| Crystal | System | Functional | Remark | Energy change on going from the flat-lying to the heaped or upright form [eV] |
|---|---|---|---|---|
| a 3-atom Sn cluster on TiN(111), with a full layer of O in the places of the next N | unreacted with the surface | DFT-PBEsol | the same calculation in r2SCAN+rVV10 missed its lab check; an idealized termination | 0.96 |